DFT results

Within LAK + Boltzmann transport with a constant relaxation time, Co2PdTa4Se12 (space group C2/m) (r²SCAN meta-GGA geometry, axes labelled c, a, b from longest to shortest) (remark: the same calculation in r2SCAN missed its lab check on Hall coefficients for a constant mean free path; without dispersion, so weakly bound layers or chains may lie too far apart; its Fermi surface is small, so slight doping could change this greatly; may not be converged; so anisotropic that a polycrystal's value can lie far from the mean; numerically unsure, as it hardly conducts in one direction) is found to have an orientationally averaged weak-field ordinary Hall coefficient at 295 K of -232 ×10⁻¹⁰ m³/C.
YPtGe2 (space group Immm) (r2SCAN structure, axes a < b < c) was studied in HSE06 + Boltzmann transport with a constant relaxation time (remark: the same calculation in r2SCAN missed its lab check on Hall coefficients for a constant mean free path; so anisotropic that a polycrystal's value can lie far from the mean), where its ordinary RH at 295 K (H ∥ a, low-field limit, negative if electron-like) equals 11.7 ×10⁻¹⁰ m³/C, its ordinary RH (B ∥ b, B → 0, 295 K) equals 3.33 ×10⁻¹⁰ m³/C, its ordinary weak-field Hall coefficient at 295 K with the field along the c axis (negative for electron-like carriers) equals 7.55 ×10⁻¹⁰ m³/C and its orientationally averaged weak-field ordinary Hall coefficient at 295 K equals 7.51 ×10⁻¹⁰ m³/C.
Within LAK + Boltzmann transport with a constant relaxation time, La3Cd2As6 (space group C2/m) (structure optimized with r2SCAN, axes chosen so that a > c > b) (remark: the same calculation in r2SCAN missed its lab check on Hall coefficients for a constant mean free path; the mean Hall coefficient's sign depends on the scattering that is assumed; so anisotropic that a polycrystal's value can lie far from the mean; numerically unsure, as it hardly conducts in one direction) is found to have an orientationally averaged weak-field ordinary Hall coefficient at 295 K of 6.77 ×10⁻¹⁰ m³/C.